{"formula": "orthorhombic BaSrZrPbO6", "sg": "No. 47", "xc": "PBE", "remark": "doubtful", "hole mass (harmonic mean over directions) [m_e]": 1.245}
{"formula": "GeSi3", "sg": "P3m1", "case": "at 2 GPa", "xc": "TPSS", "hole mass (harmonic mean over directions) [m_e]": 0.225}
{"formula": "tetragonal Pb2HfZrO6", "sg": "No. 87", "xc": "PBEsol", "hole mass (harmonic mean over directions) [m_e]": 0.733}
{"formula": "orthorhombic InAl2N3", "sg": "No. 71", "case": "in the GaAl2N3 lattice", "xc": "r2SCAN", "hole mass (harmonic mean over directions) [m_e]": 0.692}